DFT results

Crystal; System; Method; Remark; Result
ZnO (zinc monoxide); Ag–Si complex (Ag_Zn–Si_Zn), charge +2, C1 symmetry, local vibrational mode: the 3rd highest of 4; DFT (r2SCAN); its lab check passed, but had no case like this; Δω_harm (²⁸Si→³⁰Si at defect Si) -11.9 cm⁻¹
reactant complex of the gas-phase abstraction Cu(Me-amd) + O → Cu(CH3NC(CH2)NCH3) + OH; "triplet; Me-amd: N,N'-dimethylacetamidinate"; PBE0-D3(BJ)//ωB97X-D3(BJ); not checked against measurements; enthalpy relative to the separated reactants at 298 K -265.7 kJ mol⁻¹
intermediate of the gas-phase ligand exchange Rh(hfac)(CO)2 + AlCl3 → RhCl(CO)2 + Al(hfac)Cl2; "singlet, with both the old and the new bonds; hfac: hexafluoroacetylacetonate"; r2SCAN-D4//ωB97X-D3(BJ); not checked against measurements; enthalpy relative to the separated reactants at 298 K -102.7 kJ mol⁻¹
*(CH3)2NNH2 → *CH3N(CH2)NH2 + *H on NH*-precovered Ir(111), 7.8 NH* nm⁻²; surface cell area 1.03 nm²; optB88-vdW//rev-vdW-DF2; "the same calculation in rev-vdW-DF2 missed its lab check on clean surfaces' barriers; the layer has a lower arrangement that the search missed"; "Ea from the adsorbed reactant 1.54 eV; saddle-point energy with respect to the gaseous reactant 0.68 eV"